Computed values

Formula	Space group	Theory	E − E(P4322 ordering) [meV atom⁻¹]
ordered Si<sub>0.5</sub>Ge<sub>0.5</sub>	R3m, #160	DFT (PBEsol)	2.332